DFT results

Q: What does RPBE-D3//r²SCAN+rVV10 give for acetylacetone (enol) adsorbed on Ge(100)-(2×1), with one SH and one H on each dimer, and every SH on the same side of the row (coverage 0.78 per nm², intact) (remark: not checked against measurements)?
A: The energy of adsorption, negative when adsorption is favorable is -0.49 eV.

Q: What does PBEsol ΔSCF on r²SCAN+rVV10 geometries give for a C atom (bonded to O and S, and to N of the surface) of intact adsorbed COS on clean TiN(100) surface (coverage 0.86 per nm²) (remark: its lab check passed, but had no case like this)?
A: The BE(C 1s) relative to the Fermi edge with single-line experimental calibration is 286.93 eV.

Task: estimate the r2SCAN meta-GGA result for polar orthorhombic Hf0.5Zr0.5O2 (space group 29) with a cation-site Sn fraction of 6.25% ((111) film at 0% biaxial strain, one quasi-random Hf15Zr15Sn2O64 cell, uniform polarization reversal with the polar and spacer layers swapping roles) (remark: not checked against measurements; another path to the same state is lower).
Answer: ferroelectric switching energy barrier 50.7 meV per formula unit

Task: estimate the r2SCAN meta-GGA result for substitutional Zr on the Si site at a perfect screw dislocation in Si (space group Fd-3m, cubic) (Burgers vector 1/2⟨110⟩, line along ⟨110⟩, core structure: glide set, reconstructed with a double period, one defect per 15.4 Å of line) (remark: this method missed its lab check).
Answer: dislocation binding energy for a Fermi level 0.21 eV above the valence band maximum, positive if attractive 1.89 eV and dislocation binding energy for a Fermi level 0.57 eV above the valence band maximum, positive if attractive 1.89 eV

Task: estimate the r2SCAN meta-GGA result for N on S's site at the S core of the 30° Shockley partial in ZnS (space group F-43m) (Burgers vector 1/6⟨112⟩, line along ⟨110⟩, glide plane (111), core structure: glide set, unreconstructed, one defect per 15.2 Å of line) (remark: this method missed its lab check in Si).
Answer: binding energy to the dislocation in charge state 0 (positive = attractive) 1.02 eV

Q: What does PW6B95-D3(BJ)//ωB97X-D3(BJ) give for the gas-phase reaction Hf(CH3O)(MeCp)2(CH3) + cyclo[CH2SiH2CH2SiH2] → Hf(CH2SiH2CH2SiH2(cyclo[CHCHCHCHC(CH3)]))(CH3O)(MeCp)(CH3) (second reactant: a molecular model of a carbosilane ring of two Si; surface modeled: a low-k organosilicate) (remark: not checked against measurements; another of the model's groups binds in the highest saddle, which may lie too low)?
A: The activation enthalpy at 298 K relative to the separated reactants on the singlet surface is 185.0 kJ/mol.

Task: estimate the B3LYP-D4/C-PCM result for the intermediate in the aqueous cleavage of the Ge-O bond of Ge(OH)3-OSiH3 (a cluster model of SiGe's oxide) by OH⁻ (2 further explicit waters, etchant at 1 mol/L, associative path; at this point: adduct).
Answer: Ge–O distance to the leaving group 1.897 Å

Q: What does r2SCAN meta-GGA give for an O atom (bonded to 1 In and 2 Ga; 3.76 Å from the defect) at an O vacancy holding one H (charge -1; as H on metal; the missing O was bonded to 2 In and 2 Ga; nearest metals In at 1.8 Å, Ga at 2.0 Å, In at 2.1 Å, Ga at 2.5 Å and Ga at 3.7 Å) in amorphous indium-gallium oxide (1:2 In:Ga) (remark: not checked against measurements; a learned potential made the glass; metals trap two of the electrons, and in HSE06 such forms are almost never as stable as charge +1; without the cell's charged background, about 0.2 eV higher per unit of positive charge; with the core hole its sign may differ)?
A: The initial-state contribution to the O 1s binding energy shift from the average over O atoms in the defect-free film is -0.07 eV and the ΔEB(O 1s, initial state) with respect to the same site in the defect-free cell is -0.31 eV.